Simulation summary

We ran r2SCAN on an interstitial chromium atom at an extrinsic-type stacking fault lying in the (111) plane of Si (elemental silicon) (Fd-3m) (in the q = +1 charge state) and found that its magnetic moment of Cr (on the lowest site in or beside the fault) is 3.52 μB and its local magnetic moment on Cr in the bulk-like region away from the fault is 3.51 Bohr magnetons.

When Cr substituting for Ti at the I2 intrinsic stacking fault on (0001) in Ti (titanium) (P63/mmc) is calculated with r2SCAN (remark: this method probably overstates the magnetism), the magnetic moment of Cr at the site nearest the fault plane is 3.24 Bohr magnetons and the local magnetic moment on Cr in the bulk-like region away from the fault is 3.16 Bohr magnetons.

We ran r2SCAN on Cr substituting for Sc at the (111) coherent twin boundary in Al3Sc (scandium trialuminide) (Pm-3m) and found that its magnetic moment of Cr at the site nearest the fault plane is 3.17 Bohr magnetons and its local magnetic moment on Cr in the bulk-like region away from the fault is 3.12 Bohr magnetons.

We ran r2SCAN on Cr substituting for Au at an intrinsic stacking fault (ISF) on (111) in Au (gold) (Fm-3m) and found that its magnetic moment of Cr at the site nearest the fault plane is 3.86 Bohr magnetons and its local magnetic moment on Cr in the bulk-like region away from the fault is 3.83 Bohr magnetons.

When Cr substituting for Al at the (110) antiphase boundary in RuAl (ruthenium monoaluminide) (Pm-3m) (R = 1/2[1-11], after in-plane sliding away from the ideal structure) is calculated with r2SCAN, the magnetic moment of Cr at the site nearest the fault plane is 2.09 Bohr magnetons.

We ran r2SCAN on Cr substituting for Rh at the (111) coherent twin boundary in Rh (elemental rhodium) (Fm-3m) and found that its magnetic moment of Cr at the site nearest the fault plane is 2.53 Bohr magnetons and its local magnetic moment on Cr in the bulk-like region away from the fault is 2.50 Bohr magnetons.

When a Cr_{Cu} center in CuAl2 (copper dialuminide) (I4/mcm) is calculated with PBEsol on r2SCAN geometries, the local magnetic moment on Cr is 1.64 Bohr magnetons.

We ran r2SCAN (VASP) on interstitial Cr at the extrinsic stacking fault on (111) in Ge (Fd-3m) (charge +1) and found that its magnetic moment of Cr (on the lowest site in or beside the fault) is 3.98 μB and its local magnetic moment on Cr in the bulk-like region away from the fault is 3.86 Bohr magnetons.